Simulation summary

tetragonal WRu3 (P4/mmm, tetragonal) was studied in r²SCAN (remark: without LO-TO splitting), where its highest-frequency Γ mode without LO–TO splitting equals 210 1/cm.

full-Heusler MnCo2Al ((001) plane strained biaxially by -0.8%) was studied in HSE06 (remark: doubtful; without LO-TO splitting), where its highest-frequency Γ mode without LO–TO splitting equals 295 1/cm.

Ca4N2ClI (P-6m2) (-1% uniaxial strain along [11-20]) was studied in PBEsol (remark: without LO-TO splitting), where its highest-frequency Γ mode without LO–TO splitting equals 489 1/cm.

cubic MgTiF6 (Fm-3m, cubic) (fixed MgZrF6 cell) was studied in PBEsol (remark: without LO-TO splitting), where its highest-frequency Γ mode without LO–TO splitting equals 585 1/cm.

Within PBEsol, orthorhombic TaPd3 (Pmmn, orthorhombic) (fixed TaNi3 cell) (remark: without LO-TO splitting) is found to have a highest-frequency Γ mode without LO–TO splitting of 357 1/cm.

cubic RhZn (Pm-3m, cubic) (fixed RhAl cell) was studied in PET-MAD-S 1.6 (machine-learned potential) (remark: without LO-TO splitting), where its highest-frequency Γ mode without LO–TO splitting equals 221 1/cm.

Within MACE-MPA-0 (machine-learned potential), monoclinic ordered Cs0.25Rb0.25K0.5CdAs (C2/m, monoclinic) (-1.2% [001] uniaxial strain) (remark: without LO-TO splitting) is found to have a highest-frequency Γ mode without LO–TO splitting of 195 1/cm.

GaSF (R3m) was studied in CHGNet 0.3.0+D3(BJ) (machine-learned potential) (remark: without LO-TO splitting), where its highest-frequency Γ mode without LO–TO splitting equals 598 1/cm.